Simulation summary

formula	functional	plasma frequency [eV]	rms Fermi velocity [×10⁵ m/s]	resistivity times mean free path [×10⁻¹⁶ Ω m²]
L12 Ir$_3$Nb	r2SCAN	5.53	7.50	12.7